Task: estimate the r2SCAN+rVV10, harmonic result for Ag4Ba3 in Immm.
Answer: lowest optical phonon at Γ (negative if imaginary) by r2SCAN 36 cm⁻¹, highest phonon at Γ without the LO shift by r2SCAN 136 cm⁻¹, lowest phonon among the waves that double the cell (negative if imaginary) by r2SCAN 20 cm⁻¹, most imaginary phonon (negative, or 0 if there is none) by r2SCAN 0 cm⁻¹, top of the phonon spectrum by r2SCAN 141 cm⁻¹ and mean phonon frequency by r2SCAN 74 cm⁻¹

Task: estimate the DFT (r2SCAN) result for MgGeB2O6 in R-3.
Answer: shear modulus 107 GPa and Young's modulus 265 GPa

Q: What does r2SCAN+U give for NaLaCo2O5 in P21/m?
A: The magnetic moment is 0.00 μB/atom.

Q: What does r2SCAN+U give for Na2Ni2Mo3O12 in Pna21 (remark: the magnetic order is undecided)?
A: The largest atomic moment is 1.70 μB, the magnetisation is 0.00 T and the lead of parallel spins over the best other order is -1.9 meV per magnetic atom.

Task: estimate the DFT (r2SCAN) result for the (110) surface of YNi4Sn in Cmmm (no spin).
Answer: surface energy 1.69 J/m2

Task: estimate the r2SCAN+rVV10 result for a (11-2)-oriented Si3O11P2 surface in P1 (remark: may be polar).
Answer: surface energy 1.64 J/m2

Task: estimate the DFT (r2SCAN) result for a neutral Ga vacancy in WGaB in Cmcm.
Answer: change of the net moment by a vacancy 0.00 μB

Q: What does DFT (r2SCAN) give for a (110)-oriented PdOsRe2Ti4 surface in P4/mmm?
A: The surface energy is 2.73 J/m2.